Q: What does r²SCAN on HSE06 geometries give for N on O's site next to interstitial H in MgO (Fm-3m) (charge -1, spin 1/2, about Cs symmetry, nucleus: Mg with 1 H at 1.85 Å, 1 N at 2.03 Å and 5 O at 2.09 to 2.26 Å, 1.85 Å from the atom with the most spin) (remark: this charge is never the stable one; the isotropic part lacks core polarization)?
A: The isotropic part of the ²⁵Mg hyperfine tensor is -0.33 MHz and the b(²⁵Mg) = (A∥ − a)/2 is -0.78 MHz.